With rev-vdW-DF2, we obtain for NbSe₂ (niobium(IV) selenide) (#186) ([112̄0] axis strained uniaxially by -1%) a DOS within ~0.4 eV of EF of 0.740 states/eV per atom, a strain energy Es of 0.910 meV/atom and a uniaxial stress σ (positive in tension) of -1.299 GPa.
Calculations on ZrMo2Si3C6 (P3m1) with LDA yield a DOS within ~0.4 eV of EF of 0.325 states/eV per atom.
Calculations on Pt₂Ge₃ (#164) with HSE06 (remark: doubtful: it includes the strain energy of another functional's geometry) yield an enthalpy of formation of -0.27 eV/atom.
Calculations on Cu₅Al₂ (#139) (at p = 2.5 GPa) with r²SCAN+SOC yield a DOS within ~0.2 eV of EF of 0.245 states/eV per atom.
Calculations on Pb₂YNbO₆ (#12) with HSE06 yield an average volume per atom of 14.3 Å3/atom.
With HSE06, we obtain for chalcopyrite CdGeAs2 (I-42d) (at 1 GPa) an average volume per atom of 24.9 Å3/atom.
With PBEsol+SOC, we obtain for UPt (#63) (+3.6% biaxial strain in (001), no Poisson relaxation) (remark: doubtful: a label or description may not fit the structure that was computed) a maximum local spin moment of 0.905 μ_B.
Calculations on Fe2Co3Ga (P-3m1) with mBEEF yield a DOS within ~0.4 eV of EF of 0.263 states/eV per atom, a near-EF spin polarization of 23.18 % and a maximum local spin moment of 2.953 μ_B.